DFT results

Q: What does HSE06 hybrid DFT give for Zr2RhP in No. 38?
A: The formation energy is -1.23 eV per atom.

Q: What does r2SCAN meta-GGA give for In2Al3P5 in I-4m2?
A: The hole mass (harmonic mean over directions) is 0.324 m_e.